crystal & case & theory & remark & ε(+1/-1) − E_VBM, 4H-SiC [eV] \\
\hline
a Si vacancy near the interface of SiO2 on 4H-SiC(11-20) & 3.8 Å into the 4H-SiC from interface 2, at a site bonded to 4 C & HISS & one site in one model; a metastable level in HSE06; the defect moves or rebonds away from this site; the same calculation in HSE06 missed its lab check & 2.18 \\